First-principles data

Within rev-vdW-DF2, the band of the O-H stretch of OH bonded to Si (one mode per cell) at the reacting site after the step O-H* + SiMe3(NMe2) → O-SiMe3* + HNMe2 on α-cristobalite SiO₂(101) slab bearing 4.9 single silanols (≡Si-OH) per square nanometer of surface (in-plane cell area of 1.6 nm²) (remark: not checked against measurements; the product may have lower forms) is found to have an absolute IR intensity A per cell (E-field perpendicular to the surface) of 13 km/mol.